First-principles data

When CdZn4S5 [#160] (+3% shear strain between [0001] and [1-100]) is calculated with PBEsol, the mean distance to the nearest neighbour is 2.336 Å, the shortest distance from Cd to its first shell of neighbours is 2.466 Å and the longest distance from Cd to its first shell of neighbours is 2.508 Å.

When Rb3CrF7 [#127] is calculated with r2SCAN, the largest spin moment on one atom is 1.960 μB.